First-principles data

crystal; space group; method; result
In2GaAs3; I-4m2; r²SCAN+rVV10; "average phonon frequency 157 cm⁻¹; equivalent Debye temperature for the first phonon frequency moment 302 K; largest gap in the phonon spectrum 0 cm⁻¹; zero-point vibrational energy (ZPVE) 29.2 meV per atom; isochoric specific heat capacity (298 K) 0.270 kJ/(kg K)"
Ca₃SeS₂; P3̄m1; r2SCAN meta-GGA; "Ca phonon band center 182 cm⁻¹; Se phonon band center 135 cm⁻¹; S phonon band center 210 cm⁻¹"
BiScTe₃ (bismuth scandium telluride); R3m; r²SCAN+rVV10; "Bi phonon band center 74 cm⁻¹; Sc phonon band center 178 cm⁻¹; Te phonon band center 96 cm⁻¹"
TiO₂(B); C2/m; r2SCAN meta-GGA; "Ti phonon band center 322 cm⁻¹; O phonon band center 431 cm⁻¹"